Calculated properties

HgTaTe$_2$ [No. 166] by r2SCAN+rVV10 => bulk modulus 29 GPa
ZrRh$_2$Au [No. 123] by DFT (r2SCAN) => bulk modulus 210 GPa